Computed values

[r2SCAN+U] Ni3TiO5 (P63/mmc) (remark: the magnetic order is undecided): magnetic moment = 0.0 μB per atom
[r²SCAN] monoclinic Ba3WInP4 (P2_1/c): cell volume per atom = 31 Å^3/atom
[r2SCAN+rVV10] BiMoO3 (P21/c): formation energy per atom = -1.7 eV per atom
[r²SCAN] orthorhombic MnPdGe (Pnma), (012) surface plane: work function Φ = 4.5 eV